Simulation summary

CsHfI3 (P63/mmc, hexagonal) by PBEsol → ΔEf -1.15 eV per atom
MgMn2SeTe2 (Immm, orthorhombic) by HSE06 (remark: not the ground state; doubtful: it includes the strain energy of another functional's geometry) → ΔEf -0.82 eV per atom
TaTi4S6Se4 (P3m1, trigonal) by rev-vdW-DF2 → ΔEf -1.28 eV per atom
Mg4ZnCdS6 (C2, monoclinic) by PBEsol → ΔEf -1.16 eV per atom
Ba2Lu2S5 (Ima2, orthorhombic) by r2SCAN (remark: doubtful: it includes the strain energy of another functional's geometry) → ΔEf -2.35 eV per atom
Hf4WCN4 (I4mm, tetragonal) by MACE-MPA-0 (machine-learned potential) → ΔEf -1.36 eV per atom
ZrNbCAs (P3m1, trigonal) by r2SCAN → ΔEf -1.00 eV per atom
GaB2P2Sb (P3m1) by RPA@r²SCAN → ΔEf -0.06 eV per atom
InGa3Al3P7 (R3m, rhombohedral) by LDA → ΔEf -0.47 eV per atom
NiPd3Au3Al (C222, orthorhombic) by SevenNet-0 (machine-learned potential) (remark: doubtful: it relaxed to a cell whose proportions differ from the given one's by over 8%) → ΔEf -0.32 eV per atom
TiRhAuSn (F-43m) by HSE06 → ΔEf -0.48 eV per atom
Sc4GaC2Pb (P-6m2, hexagonal) by LDA (remark: doubtful: it includes the strain energy of another functional's geometry) → ΔEf -0.63 eV per atom
Sn3Ge2Si3 (P3m1) by r2SCAN → ΔEf 0.18 eV per atom
La2PtCuAl4 (Amm2, orthorhombic) by HSE06 → ΔEf -0.78 eV per atom
HfV4C4P (I4/mmm, tetragonal) by LDA (remark: doubtful: it includes the strain energy of another functional's geometry) → ΔEf -0.24 eV per atom
Mn5Ge (P-62m, hexagonal) by LDA (remark: doubtful: it includes the strain energy of another functional's geometry) → ΔEf -0.07 eV per atom
GaAlNAs (P3m1, trigonal) by HSE06 (remark: doubtful: it includes the strain energy of another functional's geometry) → ΔEf -0.32 eV per atom
Na2MnSnTe4 (P-4, tetragonal) by vdW-DF-cx (remark: doubtful: it includes the strain energy of another functional's geometry) → ΔEf -0.35 eV per atom
Y3Pd2Cd (P4/mmm, tetragonal) by SG4 → ΔEf -0.67 eV per atom
CsCoS2 (Immm, orthorhombic) by PBEsol → ΔEf -0.74 eV per atom
HgZnSSe (P3m1, trigonal) by r2SCAN → ΔEf -0.52 eV per atom
Bi2InS4I (C2/m, monoclinic) by BLYP (remark: doubtful: it includes the strain energy of another functional's geometry) → ΔEf -0.36 eV per atom
FeMnPtAu5 (Pmm2, orthorhombic) by rev-vdW-DF2 (remark: doubtful: it includes the strain energy of another functional's geometry) → ΔEf 0.05 eV per atom
SrMnSn3 (Pm-3m, cubic) by SevenNet-l3i5 (machine-learned potential) (remark: not the ground state) → ΔEf -0.17 eV per atom